compound  system  functional  remark  ⁷¹Ga C_Q [MHz]  quadrupolar asymmetry
a-InGaZnO$_4$ (cooling rate 270 K/ps)  Ga atom (bonded to 4 O; to 5 O without the defect; 2.38 Å from the defect) at an O vacancy holding two H (charge +2; as one H on metal and a hydroxyl; the missing O was bonded to 2 Ga and 1 Zn; nearest metals Ga at 1.8 Å, Zn at 1.9 Å, Ga at 2.4 Å, In at 2.8 Å and Zn at 3.6 Å)  DFT-r2SCAN  such values missed their lab check; a learned potential made the glass; includes a lasting rearrangement of the glass; the sign means little, as η is near 1  27.0  0.95